Ba2ZrTiO6 (P4mm), neutral O-site vacancy (V_O) (next to 1 Ti and 1 Zr), 30-atom cell, from the pure elements by r²SCAN → defect formation energy 6.59 eV
TiNb2Pt (P42/mmc), neutral Nb-on-Ti antisite (Nb_Ti), 32-atom cell, from the pure elements by r²SCAN → defect formation energy 0.35 eV